Computed values

With transition-state theory on rev-vdW-DF2//r2SCAN+rVV10, we obtain for the reaction Ru(tmm)(CO)3 → C7H5O3Ru* + H* (by C-H scission; Ru(tmm)(CO)3 = tricarbonyl(trimethylenemethane)ruthenium) at a full inhibitor layer of acetic acid (bound by AcOH → C2H3O2* + ½ H2; 7.4 per nm²) on W (110), bare (A = 1.48 nm², P = 10 Pa) (remark: not checked against measurements; from a constrained structure, not a true saddle; the final products' energy is unknown; the inhibitors move aside, over an unknown barrier; with estimated vibrations) a log10(r_net / s⁻¹) per site at 150 °C, competing reactions neglected of -60.7, a log10(r_net / s⁻¹) per site at 250 °C, competing reactions neglected of -49.7 and a log10(r_net / s⁻¹) per site at 350 °C, competing reactions neglected of -42.3. With transition-state theory on rev-vdW-DF2//r2SCAN+rVV10, we obtain for the reaction O-H* + MoCl5 → O-MoCl4* + HCl at a full inhibitor layer of ethanol (bound by EtOH + OH* → C2H5O* + H2O; 3.4 per nm²) on amorphous SiO2 surface bearing 4.1 OH groups per nm² (A = 1.45 nm², P = 10 Pa) (remark: not checked against measurements; one patch of a glass that a learned potential made; other bonds change too; the slab has a lower form; with estimated vibrations) a log10(r_net / s⁻¹) per site at 250 °C, competing reactions neglected of -13.0, a log10(r_net / s⁻¹) per site at 400 °C, competing reactions neglected of -10.2 and a log10(r_net / s⁻¹) per site at 550 °C, competing reactions neglected of -8.4. Calculations on the reaction Hf(OtBu)4 → C16H35HfO4* + H* (by C-H scission; Hf(OtBu)4 = tetrakis(tert-butoxo)hafnium) at a full inhibitor layer of ethanol (bound by EtOH → C2H5O* + ½ H2; 5.7 per nm²), less one molecule per cell, on Ru (0001), bare (A = 1.57 nm², P = 10 Pa) with transition-state theory on rev-vdW-DF2//r2SCAN+rVV10 (remark: not checked against measurements; an unconfirmed saddle; assumes that the H is carried off; the inhibitors move aside, over an unknown barrier; with estimated vibrations) yield a log10(r_net / s⁻¹) per site at 150 °C, competing reactions neglected of -10.6, a log10(r_net / s⁻¹) per site at 250 °C, competing reactions neglected of -9.7 and a log10(r_net / s⁻¹) per site at 350 °C, competing reactions neglected of -9.0. With transition-state theory on HSE06-D3(BJ)//r2SCAN+rVV10, we obtain for the reaction N-H* + HfCl4 → N-HfCl3* + HCl on a-Si3N4 with 4.3 F/nm² and 4.3 NH/nm² (A = 1.16 nm², P = 10 Pa) (remark: r2SCAN+rVV10 missed its lab check on sticking probabilities; its edge-sharing tetrahedra may be unusually reactive; one patch of a glass that a learned potential made; the slab has a lower form; with estimated vibrations) a log10(r_net / s⁻¹) per site at 150 °C, competing reactions neglected of 0.2, a log10(r_net / s⁻¹) per site at 250 °C, competing reactions neglected of 0.3, a log10(r_net / s⁻¹) per site at 350 °C, competing reactions neglected of 0.3 and a log10(r_net / s⁻¹) per site at 450 °C, competing reactions neglected of 0.3. Calculations on the reaction [C5H7O2]* + TiCl4 → Cl* + [C5H7O2]TiCl3* at a full inhibitor layer of acetylacetone (enol) (bound by Hacac → C5H7O2* + ½ H2; 3.4 per nm²) on bare (100) face of TiN (A = 1.78 nm², P = 10 Pa) with transition-state theory on rev-vdW-DF2//r2SCAN+rVV10 (remark: not checked against measurements; from a constrained structure, not a true saddle; in the adsorbed product the ligand only bridges to the surface; other bonds change too; the adsorbed precursor is ionized, so this holds only at about one per cell; the product can fall back, so it assumes a further step that takes 1 s; the top may be a constrained point on the way into the layer; with estimated vibrations) yield a log10(r_net / s⁻¹) per site at 150 °C, competing reactions neglected of -15.4, a log10(r_net / s⁻¹) per site at 250 °C, competing reactions neglected of -13.0 and a log10(r_net / s⁻¹) per site at 350 °C, competing reactions neglected of -12.9. Calculations on the reaction OctPO3H2 → C8H18O3P* + H* (by O-H scission; OctPO3H2 = octylphosphonic acid) on amorphous Al2O3 surface bearing 7.2 OH groups per nm² (A = 2.22 nm², P = 10 Pa) with transition-state theory on HSE06-D3(BJ)//r2SCAN+rVV10 (remark: r2SCAN+rVV10 missed its lab check on sticking probabilities; includes a surface proton's move; one patch of a glass that a learned potential made; other bonds change too; the product can fall back, so it assumes a further step that takes 1 s; the slab has a lower form) yield a log10(r_net / s⁻¹) per site at 150 °C, competing reactions neglected of -1.9, a log10(r_net / s⁻¹) per site at 250 °C, competing reactions neglected of -1.4, a log10(r_net / s⁻¹) per site at 350 °C, competing reactions neglected of -1.0 and a log10(r_net / s⁻¹) per site at 450 °C, competing reactions neglected of -0.8. With transition-state theory on optB88-vdW//r2SCAN+rVV10, we obtain for the reaction O-H* + SiMe2(NMe2)2 → O-SiMe2(NMe2)* + HNMe2 (SiMe2(NMe2)2 = bis(dimethylamino)dimethylsilane) on amorphous HfO2 surface bearing 6.7 OH groups per nm² (A = 1.19 nm², P = 10 Pa) (remark: r2SCAN+rVV10 missed its lab check on sticking probabilities; one patch of a glass that a learned potential made; other bonds change too) a log10(r_net / s⁻¹) per site at 150 °C, competing reactions neglected of 1.4, a log10(r_net / s⁻¹) per site at 250 °C, competing reactions neglected of 0.2, a log10(r_net / s⁻¹) per site at 350 °C, competing reactions neglected of -0.6 and a log10(r_net / s⁻¹) per site at 450 °C, competing reactions neglected of -1.2. Calculations on the reaction C6H6N* + H2 → aniline + H* at a full inhibitor layer of aniline (bound by aniline + OH* → C6H6N* + H2O; 2.7 per nm²) on amorphous TiO2 surface bearing 4.1 OH groups per nm² (A = 1.46 nm², P = 10 Pa) with transition-state theory on rev-vdW-DF2//r2SCAN+rVV10 (remark: r2SCAN+rVV10 missed its lab check on layers' densities and losses; one patch of a glass that a learned potential made) yield a log10(r_net / s⁻¹) per site at 150 °C, competing reactions neglected of -10.6, a log10(r_net / s⁻¹) per site at 250 °C, competing reactions neglected of -8.1, a log10(r_net / s⁻¹) per site at 350 °C, competing reactions neglected of -6.4 and a log10(r_net / s⁻¹) per site at 450 °C, competing reactions neglected of -5.2. Calculations on the reaction Ru(dmbd)(CO)3 → Ru(CO)3* + dmbd* (Ru(dmbd)(CO)3 = tricarbonyl(2,3-dimethylbutadiene)ruthenium) at a full inhibitor layer of butylphosphonic acid (bound by BuPO3H2 → PC4H10O3* + ½ H2; 5.4 per nm²), less one molecule per cell, on bare Cu(111) (1.48 nm² cell, gas at 10 Pa) with transition-state theory on optB88-vdW//r2SCAN+rVV10 (remark: not checked against measurements; a surface atom is drawn up, over an unknown barrier; from a constrained structure, not a true saddle; the final products' energy is unknown; the inhibitors move aside, over an unknown barrier; the reference layer relaxed to a lower form; with estimated vibrations) yield a log10(r_net / s⁻¹) per site at 150 °C, competing reactions neglected of -37.1, a log10(r_net / s⁻¹) per site at 250 °C, competing reactions neglected of -30.7 and a log10(r_net / s⁻¹) per site at 350 °C, competing reactions neglected of -26.3. With transition-state theory on rev-vdW-DF2//r2SCAN+rVV10, we obtain for the reaction [C2H5O]* + Hf(NMe2)4 → NMe2* + [C2H5O]Hf(NMe2)3 (Hf(NMe2)4 = tetrakis(dimethylamido)hafnium) at a full inhibitor layer of ethanol (bound by EtOH + OH* → C2H5O* + H2O; 5.6 per nm²) on Cu2O(100) with bridging OH at an areal density of 5.6/nm², standing in for copper's native oxide (A = 1.43 nm², P = 10 Pa) (remark: not checked against measurements; a higher saddle may lie on the way; from a constrained structure, not a true saddle; in the adsorbed product the ligand only bridges to the surface; with estimated vibrations) a log10(r_net / s⁻¹) per site at 150 °C, competing reactions neglected of -27.8, a log10(r_net / s⁻¹) per site at 250 °C, competing reactions neglected of -23.5 and a log10(r_net / s⁻¹) per site at 350 °C, competing reactions neglected of -20.6. Calculations on the reaction SiH3Me → SiH2Me* + H* (opening one of the surface's Si-Si bonds; SiH3Me = methylsilane) on Cl-capped silicon (100)-(2×1) surface, one Cl on each atom of the dimers (A = 1.18 nm², P = 10 Pa) with transition-state theory on rev-vdW-DF2//r2SCAN+rVV10 (remark: this method missed its lab check on sticking probabilities; a higher saddle may lie on the way; the product can fall back, so it assumes a further step that takes 1 s; with estimated vibrations) yield a log10(r_net / s⁻¹) per site at 150 °C, competing reactions neglected of -22.5, a log10(r_net / s⁻¹) per site at 250 °C, competing reactions neglected of -20.0, a log10(r_net / s⁻¹) per site at 350 °C, competing reactions neglected of -18.9 and a log10(r_net / s⁻¹) per site at 450 °C, competing reactions neglected of -18.0. Calculations on the reaction [C4H10O3P]H* + HfCl4 → [C4H10O3P]HfCl3* + HCl at a full inhibitor layer of butylphosphonic acid (bound by BuPO3H2 + OH* → PC4H10O3* + H2O; 4.5 per nm²) on hydroxylated monoclinic ZrO2(-111), with 4.5 bridging OH per nm² (1.33 nm² cell, gas at 10 Pa) with transition-state theory on r2SCAN+rVV10 (remark: not checked against measurements; a chelated product may be lower; an unconfirmed saddle; the reference layer relaxed to a lower form; with estimated vibrations) yield a log10(r_net / s⁻¹) per site at 150 °C, competing reactions neglected of -4.8, a log10(r_net / s⁻¹) per site at 250 °C, competing reactions neglected of -1.8 and a log10(r_net / s⁻¹) per site at 350 °C, competing reactions neglected of -1.3. Calculations on the reaction [C5H7O2]* + Hf(NMe2)4 → NMe2* + [C5H7O2]Hf(NMe2)3* (Hf(NMe2)4 = tetrakis(dimethylamido)hafnium) at a full inhibitor layer of acetylacetone (enol) (bound by Hacac + OH* → C5H7O2* + H2O; 2.8 per nm²) on wurtzite CoO(0001) with 5.7 bridging OH per nm² (a model of cobalt's native oxide) (1.40 nm² cell, gas at 10 Pa) with transition-state theory on HSE06-D3(BJ)//r2SCAN+rVV10 (remark: not checked against measurements; a higher saddle may lie on the way; a surface atom is drawn up, over an unknown barrier; an unconfirmed saddle; other bonds change too; with estimated vibrations) yield a log10(r_net / s⁻¹) per site at 150 °C, competing reactions neglected of -38.9, a log10(r_net / s⁻¹) per site at 250 °C, competing reactions neglected of -32.5 and a log10(r_net / s⁻¹) per site at 350 °C, competing reactions neglected of -28.1. Calculations on the reaction aniline → C6H6N* + H* (by C-H scission) on bare WC(0001), ending in W (A = 0.88 nm², P = 10 Pa) with transition-state theory on rev-vdW-DF2//r2SCAN+rVV10 (remark: this method missed its lab check on sticking probabilities; assumes that the H is carried off; with estimated vibrations) yield a log10(r_net / s⁻¹) per site at 150 °C, competing reactions neglected of 0.5, a log10(r_net / s⁻¹) per site at 250 °C, competing reactions neglected of 3.0, a log10(r_net / s⁻¹) per site at 350 °C, competing reactions neglected of 4.2 and a log10(r_net / s⁻¹) per site at 450 °C, competing reactions neglected of 4.3. Calculations on the reaction AlMe2(OiPr) → AlCH3* + CH3* + C3H7O* (in which further bonds part too; AlMe2(OiPr) = isopropoxodimethylaluminium) on Co (0001), bare (A = 0.84 nm², P = 10 Pa) with transition-state theory on optB88-vdW//r2SCAN+rVV10 (remark: r2SCAN+rVV10 missed its lab check on sticking probabilities; a higher saddle may lie on the way; a lower path may exist; other bonds change too; the product can fall back, so it assumes a further step that takes 1 s; with estimated vibrations) yield a log10(r_net / s⁻¹) per site at 150 °C, competing reactions neglected of -1.1, a log10(r_net / s⁻¹) per site at 250 °C, competing reactions neglected of -1.1, a log10(r_net / s⁻¹) per site at 350 °C, competing reactions neglected of -2.0 and a log10(r_net / s⁻¹) per site at 450 °C, competing reactions neglected of -3.7. Calculations on the reaction Ru(tmm)(CO)3 → C7H5O3Ru* + H* (by C-H scission; Ru(tmm)(CO)3 = tricarbonyl(trimethylenemethane)ruthenium) on a-WO3 with 4.1 OH/nm² (W native oxide model) (A = 1.46 nm², P = 10 Pa) with transition-state theory on ωB97M-V//r2SCAN+rVV10 (remark: r2SCAN+rVV10 missed its lab check on sticking probabilities; one patch of a glass that a learned potential made; the product can fall back, so it assumes a further step that takes 1 s; with estimated vibrations) yield a log10(r_net / s⁻¹) per site at 150 °C, competing reactions neglected of -23.4, a log10(r_net / s⁻¹) per site at 250 °C, competing reactions neglected of -21.6, a log10(r_net / s⁻¹) per site at 350 °C, competing reactions neglected of -20.4 and a log10(r_net / s⁻¹) per site at 450 °C, competing reactions neglected of -19.4.